According to PBEsol in Quantum ESPRESSO on r²SCAN+rVV10 geometries, a vacuum-separated HfO₂ (110) slab containing 10 cation planes and constructed from the non-centrosymmetric orthorhombic structure (space group Pca2_1) (polar c axis, bare surfaces) (remark: not checked against measurements) has a γ_surf (mean of both faces) of 1.7 J/m^2.